Computed values

| Crystal | System | Functional | Mean coordination bond length ⟨Hg–O(carboxyl)⟩ [angstrom] | Average Hg–OH₂ bond length [angstrom] | H-bond count with outer waters (solute as donor) | n_HB accepted from outer-shell waters |
|---|---|---|---|---|---|---|
| [Hg(C3H3O4)(H2O)4]+ in aqueous media | trigonal bipyramidal, singlet, ligand bound by 1 carboxyl O, protonated at carboxyl O; ligand, in any protonation state: malonate | B3LYP-D4/C-PCM with 12 explicit outer waters | 2.196 | 2.453 | 8 | 7 |